First-principles data

1. clean (100)-oriented TiN surface, reaction [C2H5O]* + RuCp2 → C5H5* + [C2H5O]Ru(C5H5) (RuCp2 = bis(cyclopentadienyl)ruthenium) at a full inhibitor layer of ethanol (bound by EtOH → C2H5O* + ½ H2; 6.7 per nm²), supercell area 1.78 nm², p_gas = 10 Pa: transition-state theory on r2SCAN+rVV10 (remark: not checked against measurements; from a constrained structure, not a true saddle; with estimated vibrations) log10 of the prefactor of the reaction from the adsorbed state in s⁻¹ at 250 °C 12.8, lg(k/s⁻¹) for the reaction starting from the adsorbed state, 250 °C -51.8
2. dissociation of Mo(N(CH3)2)* into Mo* and N(CH3)2* on Si-terminated Mo5Si3(110): harmonic transition-state theory on rev-vdW-DF2 (remark: this method missed its lab check on barriers) log₁₀ of the forward rate constant kf (s⁻¹) at 200 °C -2.1, log₁₀ of the forward rate constant kf (s⁻¹) at 300 °C 0.5, log₁₀ of the forward rate constant kf (s⁻¹) at 400 °C 2.2, log10 of the reverse rate coefficient in s⁻¹ per surface site at 300 °C, for unit coverages of the reacting species 5.3
3. Ru(acac)3 adsorbed on amorphous Al2O3 with 7.2 OH per nm², associative (non-dissociative) adsorption at 0.45 nm⁻²: r2SCAN+rVV10 (remark: partly dissociated, with a bond stretched by over 18%; one small patch, and a learned potential made the glass; the surface is metastable, as it has a lower form; a bond of the surface opens) surface deformation energy 1.43 eV, adsorbate deformation energy 2.28 eV, interaction energy of adsorbate and substrate frozen in their adsorbed geometries -5.69 eV, E_ads,nl (nonlocal dispersion part of the adsorption energy) -0.71 eV
4. clean GaN (10-10), neutral Si atom on Ga's site, periodic surface cell, 1.32 nm²: r2SCAN+rVV10 (remark: the reference has a trapped carrier, so it depends on that one's depth) bond-averaged d(Si–host) for Si in the surface atomic layer 1.78 Å, mean distance from Si in the second atomic layer to its bonded host neighbours 1.76 Å, mean distance from Si in the third atomic layer to its bonded host neighbours 1.77 Å, mean length of the Si atom's bonds to the host (in the fourth atomic layer) 1.78 Å, mean Si-host bond distance (Si in the 6th atomic layer) 1.78 Å
5. α-cristobalite SiO2(101) with 4.9 single Si-OH groups per nm², reaction O-Sn(NMe2)3* + OH → O-Sn(NMe2)2(OH)* + NMe2 (ligand's substitution by a radical; following O-H* + Sn(NMe2)4 → O-Sn(NMe2)3* + HNMe2; the grafted Sn is bonded to one O of the surface), periodic surface cell, 1.63 nm²: ωB97M-V//r2SCAN+rVV10 (remark: not checked against measurements; the saddle may be that of another motion) ETS − E(separated reactants) -1.70 eV, ΔE‡_rev (adsorbed products) 0.13 eV
6. As2Se3 [C2/m], B on As's site, on the 4i site with 6 Se neighbours at a mean 2.69 Å: r2SCAN+rVV10 with HSE06 band edges (remark: a further charge may be stable; a charge may not be stable; this method missed its lab check) most positive thermodynamically stable charge state 0.00 e, lowest stable charge state -2 e
7. β-Si3N4(0001) with 6.0 NH2 and 6.0 NH per nm², C atom (in C4H11NSi; bonded to 2 H, N and C) of the adsorbed product of the step N-SiH2(NEt2)* + H → N-SiH2(NEtCHMe)* + H2 (earlier: SiH2(NEt2)2 binds at N-H and loses NEt2 as HNEt2), coverage 0.67 per nm²: HSE06 ΔSCF on r2SCAN+rVV10 geometries (remark: not checked against measurements; the product may have lower forms) core-level C 1s binding-energy shift (relative to C bonded to 2 H, N and C in gaseous SiH2(NEt2)2) -1.13 eV
8. multilayer MoS2 (layers: 5, stacking: AbA BcB AbA CaC AbA), stacking notation starts at the bottom, capitals mark anions: HSE06 on r2SCAN+rVV10 geometries (remark: not checked against measurements) K-valley conduction band edge Ec relative to the vacuum level on the upper side -4.268 eV, layer 1 contribution to the CBM (layers counted from the bottom) 0.00 %, layer 2 contribution to the CBM (layers counted from the bottom) 0.00 %, layer 3 contribution to the CBM (layers counted from the bottom) 0.00 %, layer 4 contribution to the CBM (layers counted from the bottom) 100 %, layer 5 contribution to the CBM (layers counted from the bottom) 0.00 %
9. cyclo[C(C)CHCHCHCH]* → cyclo[C(C)CCHCHCH]* + H* on Ru(0001): RPBE//rev-vdW-DF2 (remark: not checked against measurements) reaction energy with each species adsorbed separately 0.34 eV
10. Si–Si bond cleavage in SiH2(SiH3)-SiH3 (a cluster model of silicon) via acid hydrolysis with aqueous H3O⁺, 3 more waters included explicitly, 1 mol dm⁻³ etchant, proceeds directly with no adduct: LC-ωPBE-D3(BJ)/SMD//B3LYP-D4 (remark: this method missed its lab check; probably too high, as the hydronium must stay beside the bond) G(reactant complex) − G(separated reactants) at 25 °C 34.2 kJ mol⁻¹, Gibbs free energy of the transition state (Si–O formation, Si–Si cleavage and 2 H transfers) relative to the separated reactants at 25 °C 185.8 kJ mol⁻¹, Gibbs energy ΔG of the post-reactive complex relative to the reactants at infinite separation (25 °C) -8.3 kJ mol⁻¹
11. monoclinic InGaZnO4 [P2/m, no. 10], manganese replacing gallium (MnGa), Ga and Zn ordered in rows, charge 0, spin 2, about Cs symmetry, nucleus: Ga with 5 O at 1.87 to 2.18 Å, 3.33 Å from the atom with the most spin, mean of 2 alike: DFT-HSE06 (remark: the isotropic part lacks core polarization) principal value of A(⁶⁹Ga) closest to zero 10.5 MHz, ⁶⁹Ga principal hyperfine coupling constant (second largest in magnitude) 11.0 MHz, largest-magnitude principal value of the ⁶⁹Ga hyperfine tensor 12.8 MHz
12. gas-phase reaction MoH2Cp2 + C6H5OH → MoH(OC6H5)Cp2 + H2, second reactant: a molecular model of a phenolic hydroxyl; surface modeled: an oxidised carbon mask, or a resist: ωB97M-V//ωB97X-D3(BJ) (remark: not checked against measurements) enthalpy barrier at 298 K with respect to the free reactants on the singlet potential energy surface 170.5 kJ mol⁻¹
13. gas-phase ion-pair formation e⁻ + Nb(NtBu)Cl → Nb(NtBu)⁺ + Cl⁻ + e⁻: ωB97M-V//ωB97X-D3(BJ) (remark: not checked against measurements) thermochemical threshold at 0 K 7.47 eV
14. the reaction CCCC* → 2 C2* on Al-terminated θ-CuAl2(001): rev-vdW-DF2 (remark: this method missed its lab check; the surface itself rearranges) activation energy from the adsorbed reactant 1.16 eV
15. cubic Cu [Fm-3m, no. 225], complex of an interstitial C atom and a substitutional S_Cu defect, supercell size: 108 sites: DFT-r2SCAN (remark: not checked against measurements; only an order of magnitude, with no vibrational entropy) common logarithm of the equilibrium pair formation constant at 100 °C (pairs over the product of unbound solutes, each normalised per host atom, at infinite dilution) 2.2, common logarithm of the equilibrium pair formation constant at 400 °C (pairs over the product of unbound solutes, each normalised per host atom, at infinite dilution) 1.7
16. wurtzite ZnO [P63mc], Cu on Zn's site next to a vacancy of Zn, charge 0, spin 3/2, about C1 symmetry, nucleus: Zn with 4 O at 1.94 to 2.00 Å, 5.63 Å from the atom with the most spin: PBEsol on HSE06 geometries (remark: another electronic state than HSE06's; sensitive to the k-mesh) ⁶⁷Zn quadrupolar coupling constant CQ 10.9 MHz, atomic spin population (Voronoi partitioning) 0.010 electrons